Computed values

r²SCAN predicts that Cl at the asymmetric 35.4° grain boundary (1 -4 1)/(-11 -4 5) (Σ27) in L12 Al3Sc (lowest arrangement found, 1.88 solute atoms per nm²) (remark: not checked against measurements; the solute changed the boundary's structure; counted from an added atom in the bulk, though it's lower there on a host's site; a lower structure may exist) has a segregation energy from an interstitial site in bulk Al3Sc (negative if bound) (mean per solute atom) of -4.73 eV.